| Formula | Symmetry | System | Method | Remark | Result |
|---|---|---|---|---|---|
| B2 InLa | - | - | BEEF-vdW | - | computed band gap Eg 0.00 eV |
| MoPbF6 | R-3 | - | optB86b-vdW | - | density of electronic states g(E) within roughly 0.2 eV on either side of the Fermi level 0.967 states/eV per atom; spin polarization near the Fermi level 100 %; largest local spin magnetic moment μ_spin 1.679 μ_B |
| Ca2Cu3Sn | R-3m | - | DFT-PBEsol | - | compression modulus 70 GPa |
| Zn2MgSe3 | I-4m2 | -2% biaxial strain in the (001) plane | DFT-PBEsol | without LO-TO splitting | highest optical phonon frequency at Γ 332 cm^-1 |
| MgYNS | P4/mmm | - | hybrid DFT (HSE06) | - | computed direct gap Eg,dir 1.976 eV |
| AuSr2P | R3m | - | hybrid DFT (HSE06) | - | computed direct gap Eg,dir 1.052 eV |
| AlCuC4N4 | P-43m | - | vdW-DF-cx | doubtful: it includes the strain energy of another functional's geometry | formation energy 0.34 eV atom⁻¹ |
| K2Li2TiTe4 | C222 | - | PET-OMat-S+D3(BJ) (machine-learned potential) | - | volume per atom 30.6 Å^3/atom |
| barium aluminum niobate | Fm-3m | - | r²SCAN+D3(BJ)-ATM | - | computed band gap Eg 3.49 eV |
| CuSn | R-3m | - | vdW-DF-cx | - | formation energy 0.10 eV atom⁻¹ |
| Cu3Ag | I4/mmm | - | hybrid DFT (HSE06) | without LO-TO splitting | highest optical phonon frequency at Γ 206 cm^-1 |
| ZnNaKO2 | C2/c | - | hybrid DFT (HSE06) | without LO-TO splitting | highest optical phonon frequency at Γ 539 cm^-1 |